Computed values

At the GGA-PBEsol level, CoNiGa₂ [P4/mmm] shows a net magnetization of 0.1 μ_B/atom.

According to HSE, SrCu₃O₄ [Cmmm] (remark: doubtful) has a net magnetization of 0.1 μ_B/atom.

According to HISS, FePtNi₂ [F222] has a net magnetization of 1.4 μ_B/atom.

At the Hartree-Fock level, Ni2SiO4 [Fd-3m] (-1.6% biaxial strain in the (110) plane) shows a net magnetization of 0.6 μ_B/atom.

According to GGA-PBEsol, PtCo₂Cu₃ [P6̄m2] has a net magnetization of 0.6 μ_B/atom.

According to HISS, paramontroseite VO₂ (under biaxial strain of +1% in the (001) plane) has a net magnetization of 0.3 μ_B/atom.

According to GGA-PBEsol, YCrF₆ [R3̄] (cell parameters taken from BiCrF₆) has a net magnetization of 0.4 μ_B/atom.

According to GGA-PBEsol, Mn3NiN [P-4m2] has a net magnetization of 0.0 μ_B/atom.